DFT results

[HSE06 hybrid DFT] θ-aluminum(III) oxide (C2/m), Hf-Hf pair (HfAl–HfAl), charge +1, spin 1/2, on the Al site with 6 O at a mean 1.93 Å and the Al site with 6 O at a mean 1.93 Å, about Cs symmetry, nucleus: Al with 6 O at 1.83 to 2.05 Å, 3.15 Å from the atom with the most spin (remark: the isotropic part lacks core polarization): ²⁷Al principal hyperfine constant Aii (smallest in magnitude) = 7.64 MHz, principal ²⁷Al hyperfine coupling of second-largest magnitude = 7.68 MHz, largest-magnitude principal value of the ²⁷Al hyperfine tensor = 9.13 MHz
[HSE06 hybrid DFT] wurtzite aluminium nitride (P6_3mc), Y-N pair (Y_Al–N_i), charge +2, spin 1/2, about C1 symmetry, nucleus: Al with 5 N at 1.86 to 2.14 Å and 2 Al at 2.61 to 2.62 Å, 1.88 Å from the atom with the most spin (remark: the isotropic part lacks core polarization): ²⁷Al principal hyperfine constant Aii (smallest in magnitude) = -0.77 MHz, principal ²⁷Al hyperfine coupling of second-largest magnitude = -1.17 MHz, largest-magnitude principal value of the ²⁷Al hyperfine tensor = 10.9 MHz